Simulation summary

[HSE06 ΔSCF on r2SCAN+rVV10 geometries] hydroxyl-covered wurtzite-type ZnO(0001) bearing 5.6 bridge-bonded OH groups per square nanometer, surface Zn atom (bonded to 5 O; 1.1 Å below the adsorbate-free surface's top heavy atom) beside intact adsorbed N2H4, coverage 0.92 per nm² (remark: the slab has an unscreened polarization field; the slab's own field lowers the top's lines by roughly 0.2 eV against the substrate's; a bond of the surface opens): Zn 2p3/2 relative binding energy (substrate line set to zero) = 0.18 eV
[PBEsol ΔSCF on r2SCAN+rVV10 geometries] NH-terminated TiN(111) (1 ML of NH on the sites of the next N layer), Zn atom (in C2H5Zn; bonded to C, and to 3 N of the surface) of the adsorbed product of the step N-H* + ZnEt2 → N-ZnEt* + C2H6, coverage 1.08 per nm² (remark: not checked against measurements; an idealized termination; the product may have lower forms; the hole is probably overscreened in this small cell): work-function-corrected Zn 2p3/2 core-level shift relative to Zn bonded to 2 C in gaseous ZnEt2 (adsorbate-free surface Φ added) = -4.13 eV